Computed values

cubic CoMoSi (F-43m, #216) by r2SCAN => DOS near E_F (about ±0.2 eV) 1.024 states/eV per atom, average v_F 1.957 10⁵ m/s, spin polarization ratio near the Fermi energy 85.40 %, largest local magnetic moment (spin contribution) 0.494 μ_B
triclinic AlGaSTeSe (P1, #1), P1 order with 36% unlike pairs by r2SCAN => formation enthalpy -0.8 eV per atom
hexagonal SnZnY (P6_3/mmc, #194), +1% biaxial strain in the (0001) plane, other dimensions held by AM05 => DOS near E_F (about ±0.2 eV) 0.481 states/eV per atom
triclinic Sb4Ta2O11 (P-1, #2), +1.5% biaxial strain in the (001) plane by r2SCAN => cell volume per atom 15 Å^3/atom
monoclinic MoTa2Te6 (C2/m, #12) by rev-vdW-DF2 => formation enthalpy -0.3 eV per atom
monoclinic Al8Ta2W (C2/m, #12) by PET-MAD-S 1.6 (machine-learned potential) => minimum optical phonon frequency ω_min at the Γ point (imaginary modes negative) 101.5 cm-1
rhombohedral Hg5Mg3S8 (R3m, #160) by r2SCAN => density 5.585 g/cm^3, average nearest-neighbor distance ⟨d_NN⟩ 2.501 Å, a 4.130 Å, unit-cell parameter c 80.43 Å, mean distance between the mercury site and the 4 closest atoms 2.559 Å
RbY2TlSe4 (P-6m2) by WC => m_h* (harmonic average over directions) 0.618 m0
α-ThSi2-type LaSi2 by rMS-RPBEl => DOS near E_F (about ±0.4 eV) 0.516 states/eV per atom
Ca2ScBiO6 (Fm-3m) by SevenNet-0 (machine-learned potential) => formation enthalpy -2.3 eV per atom
tetragonal Al4Ru5Ta (P4/mmm, #123) by LAK (remark: doubtful: it includes the strain energy of another functional's geometry) => formation enthalpy -0.8 eV per atom
trigonal CdPb5Se3Te3 (P3m1, #156) by GFN1-xTB (tight binding) => cell volume per atom 28 Å^3/atom
rhombohedral Be2Hg3S5 (R3m, #160), -2% uniaxial strain along [0001] by r2SCAN => m_h* (harmonic average over directions) 0.302 m0, strain-induced change in total energy 3.189 meV per atom, uniaxial stress (+ tensile, − compressive) -2.359 GPa
monoclinic C10H4F3NO2S (P2_1/c, #14), at 4 GPa by DD-r2SCANH => calculated E_g 4.9 eV
Hf2MnCo3 (R-3m), -1.5% biaxial strain in the (0001) plane, other dimensions held by r2SCAN => DOS near E_F (about ±0.2 eV) 0.621 states/eV per atom, spin polarization ratio near the Fermi energy -22.16 %, largest local magnetic moment (spin contribution) 2.753 μ_B
hexagonal LiS (P6_3/mmc, #194) by HSE06 => calculated E_g 2.2 eV
rhombohedral Co3Si2 (R-3m, #166) by MACE-MPA-0 (machine-learned potential) => cell volume per atom 12 Å^3/atom
orthorhombic Sn3Cu7Pd2 (Imm2, #44) by optB86b-vdW (remark: doubtful: it includes the strain energy of another functional's geometry) => formation enthalpy -0.1 eV per atom
monoclinic Si7C (Pm, #6) by GFN1-xTB (tight binding) => cell volume per atom 19 Å^3/atom
tetragonal PbAgNi2 (P4/mmm, #123) by WC (remark: doubtful: it includes the strain energy of another functional's geometry) => ΔE (vs. I4/mmm phase) 31.11 meV per atom
Hf6TlGaN (F-43m) by PET-OMat-S (machine-learned potential) => cell volume per atom 19 Å^3/atom
tetragonal Al4PtNiCo4Ir2Ti4 (I-42m, #121) by CHGNet 0.3.0 (machine-learned potential) => cell volume per atom 13 Å^3/atom
tetragonal Al3Co3NbTa (P4mm, #99) by LDA => DOS near E_F (about ±0.2 eV) 0.869 states/eV per atom
monoclinic In4SSeTe4 (Cm, #8) by LDA => DOS near E_F (about ±0.2 eV) 0.203 states/eV per atom
CoPd2 (Immm) by PBEsol => DOS near E_F (about ±0.2 eV) 0.957 states/eV per atom, average v_F 3.278 10⁵ m/s, spin polarization ratio near the Fermi energy -71.49 %, G_VRH 85.24 GPa, VRH-averaged elastic modulus E 225.1 GPa, largest local magnetic moment (spin contribution) 2.014 μ_B
orthorhombic Rb2SiSb2 (Ibam, #72), +0.5% biaxial strain in the (010) plane by HSE06 => cell volume per atom 40 Å^3/atom
tetragonal AlAuTi2 (I4/mmm, #139) by LDA => DOS near E_F (about ±0.2 eV) 1.239 states/eV per atom, average v_F 3.052 10⁵ m/s
triclinic Sn4K2SeS7 (P1, #1), +3% biaxial strain in the (010) plane by r2SCAN => cell volume per atom 32 Å^3/atom
tetragonal Nb4P5 (I4/m, #87), +1% biaxial strain in the (001) plane by rSCAN => DOS near E_F (about ±0.2 eV) 0.506 states/eV per atom
Na3K3Zn2NiO6 (P31m) by PBEsol => formation enthalpy -0.9 eV per atom
chalcostibite CuSbS2 by PBEsol => m_e* 0.73 m0
Pd6AuCu (P4/mmm), -2.4% uniaxial strain along [001] by r2SCAN => strain-induced change in total energy 2.383 meV per atom, uniaxial stress (+ tensile, − compressive) -1.908 GPa